At the rev-vdW-DF2//r2SCAN+rVV10 level, the reaction AsH3(g) → AsH2* + H* (dissociative adsorption) at the two atoms of one dimer (bare Si and bare Si) on clean Si(001)-(2×1) with one Sn atom in the nearest equivalent top-layer site not bonded to the reaction site (surface supercell of 2.36 nm²) (remark: r2SCAN+rVV10 missed its lab check on barriers; the adsorbed state is at another site) shows an activation barrier relative to the adsorbed state of 0.60 eV. According to binary-encounter-Bethe (BEB) theory on Hartree-Fock orbitals with an ωB97M-V threshold, gaseous W(CO)4(OH2) (name: aquatetracarbonyltungsten) (remark: not checked against measurements; Hartree-Fock's electronic state may differ from DFT's) has an electron-impact ionization rate constant (Maxwellian EEDF, Te = 2 eV) of 1.3e-15 m³/s, an electron-impact ionization rate constant (Maxwellian EEDF, Te = 3 eV) of 6.8e-15 m³/s, an electron-impact ionization rate constant (Maxwellian EEDF, Te = 5 eV) of 3.1e-14 m³/s and an electron-impact ionization rate constant (Maxwellian EEDF, Te = 10 eV) of 1.3e-13 m³/s. According to RPBE on r2SCAN+rVV10 geometries, a short-circuited thin-film capacitor of (001)-oriented P4mm PbTiO3 contacted by the SrO planes of two SrRuO3(001) electrodes (17 cation-containing layers, TiO2 facing the electrodes, cubic SrRuO3 perovskite strained into registry with the film, atomically abrupt, monodomain) (remark: not checked against measurements; sensitive to spin; carriers spilled into the film in r2SCAN+rVV10, so barriers and fields reflect a pinned band edge, not the interface) has an out-of-plane electric field in the film (negative when opposite to the polarization) of -4.1 MV/cm. According to rev-vdW-DF2, NH* → H* + N* on Co/Si-terminated CoSi(100) (remark: this method missed its lab check) has a forward activation barrier from the adsorbed reactant of 1.41 eV. According to LC-ωPBE, trivalent Si center back-bonded to two Si atoms and one O atom near the Si(001)/SiO2 interface (1.2 Å into the Si from interface 1, total charge 0, reaction: Si• + H2O → Si-OH + H) (remark: one path at one site in one model; the released atom ends up bonded, not free; an end point may not be fully relaxed; the path dips below its start; not checked against measurements) has a reaction energy ΔEr (EFS − EIS) of -0.66 eV. At the LAK on r2SCAN geometries level, an In atom (bonded to 5 O; 3.63 Å from the defect) at interstitial H (charge -1; as a hydroxyl; nearest metals Ga at 2.5 Å, Zn at 2.8 Å, In at 2.9 Å, Ga at 3.0 Å and Zn at 3.3 Å) in amorphous 1:1:2 indium-gallium-zinc oxide (remark: such values missed their lab check, which had only other elements; a learned potential made the glass; metals trap two of the electrons, and in HSE06 such forms are almost never as stable as charge +1; includes a lasting rearrangement of the glass) shows a ¹¹⁵In NQCC (C_Q) of 364 MHz. According to RPBE + Boltzmann transport with electron-phonon scattering, fluorite-type Ga2Pt (remark: the same calculation in r2SCAN missed its lab check) has a resistivity due to electron-phonon scattering at 295 K of 13.8 micro-ohm cm and an electron mean free path λ at 295 K, from the ρλ product and the phonon-limited resistivity of 6.07 nm. According to r2SCAN+rVV10, Mo(110) with 25% of its top-layer atoms replaced by In (remark: the added element's arrangement is assumed) has a work function Φ of 4.65 eV. According to r2SCAN+rVV10, a substrate-free ZrO2 film 6 cation layers thick, cut parallel to the (010) plane of the monoclinic P21/c crystal (clean surface, 2×1 supercell) (remark: not checked against measurements) has an average bond length in cation layer 1 from the surface (averaged over both surfaces) of 2.092 angstrom, an average bond length in cation layer 2 from the surface (averaged over both surfaces) of 2.145 angstrom and an average bond length in cation layer 3 from the surface (averaged over both surfaces) of 2.136 angstrom. According to DD-PBE0 on HSE06 geometries, the C_O–F_O center in monoclinic hafnium oxide in P2_1/c (charge 0, spin 1/2, on the O site with 4 Hf at a mean 2.20 Å and the O site with 3 Hf at a mean 2.08 Å, about C1 symmetry, nucleus: C with 4 Hf at 2.18 to 2.24 Å, part of the defect and with the most spin) (remark: this charge is never the stable one) has a carbon-13 contact hyperfine coupling of 19.9 MHz, an axial component b of the carbon-13 hyperfine tensor (A∥ = a + 2b) of 57.8 MHz and a spin-up minus spin-down electron count in the atom's Voronoi cell of 0.679 electrons. According to CCSD(T)//ωB97X-D3(BJ), the gas-phase dissociative ionization e⁻ + AlH(NCO) → Al(NCO) + H⁺ + 2 e⁻ (remark: not checked against measurements) has a thermochemical threshold at 0 K of 15.15 eV. According to LAK on r2SCAN geometries, a Ga atom (bonded to 4 O at 1.82 to 1.89 Å) in amorphous 1:3:2 indium-gallium-zinc oxide (no defects, quench #5) (remark: such values missed their lab check; a learned potential made the glass) has a C_Q(⁷¹Ga) of -13.4 MHz. According to HSE06 (partly with r2SCAN force constants) + T-matrix and Boltzmann transport, an As_Ga center in gallium nitride (defect charge +2, concentration 1e20 cm⁻³, carrier-phonon scattering not included) (remark: the same calculation in r2SCAN missed its lab check on dopants that give free carriers; the defect's scattering is probably a little low) has an in-plane (⊥ c) lattice thermal conductivity at 300 K of 181 W/m·K and a lattice thermal conductivity along the c axis at 300 K of 170 W/m·K. At the harmonic transition-state theory on optB88-vdW//rev-vdW-DF2 level, the reaction Pt(CH3)2(cod)* → Pt(CH3)2* + cod* on Si-terminated PtSi(011) (axes b < a < c) (cod: 1,5-cyclooctadiene) (remark: the same calculation in rev-vdW-DF2 missed its lab check on barriers; it probably has a faster way to split; DFT didn't follow the whole path; the saddle is mainly another motion than the bond's breaking) shows a log10 of the rate constant of the forward reaction in s⁻¹ at 200 °C of 3.4, a log10 of the rate constant of the forward reaction in s⁻¹ at 300 °C of 5.4, a log10 of the rate constant of the forward reaction in s⁻¹ at 400 °C of 6.7 and a log10 of the reactive sticking coefficient at 300 °C of 0.0. According to transition-state theory on optB88-vdW//r2SCAN+rVV10 (no better than guessing on published processes), the initial uptake of (1,3-cyclohexadiene)(p-cymene)ruthenium with no inhibitor on natively oxidised tungsten (modelled by amorphous WO3 with 4.1 OH per square nanometre) against amorphous SiO2 with 4.1 OH per square nanometre (gas-phase precursor at a pressure of 10 Pa) (remark: r2SCAN+rVV10 missed its lab check on sticking probabilities; first steps on ideal surfaces, not a film's selectivity; one patch of a glass that a learned potential made; the limits are for a further step that takes 1 s or no time; the slab has a lower form; this approach missed its lab check on selectivity; uptake on SiO2 may be too low; uptake on oxidised W may be too low) has a lower-bound estimate of the decadic logarithm of the uptake-rate ratio of oxidised W to SiO2 at 150 °C of -9.7, a lower-bound estimate of the decadic logarithm of the uptake-rate ratio of oxidised W to SiO2 at 250 °C of -8.8, a lower-bound estimate of the decadic logarithm of the uptake-rate ratio of oxidised W to SiO2 at 350 °C of -7.8, an upper limit of lg(R_W,ox/R_SiO2) at T = 150 °C of 4.1, an upper limit of lg(R_W,ox/R_SiO2) at T = 250 °C of 0.7 and an upper limit of lg(R_W,ox/R_SiO2) at T = 350 °C of 2.5. According to r2SCAN+rVV10, SiMe3Cl adsorbed on bare C54-TiSi2(001) (coverage 0.64 per nm², reacted: split into SiC3H9 (on Si and Ti) and Cl (on Ti), 1 Si-Cl bond opened) (remark: not checked against measurements; the thin slab distorts; the surface is metastable, as it has a lower form; other products may be lower) has a reactive adsorption energy E_ads vs. gas-phase adsorbate (more negative = stronger binding) of -1.80 eV.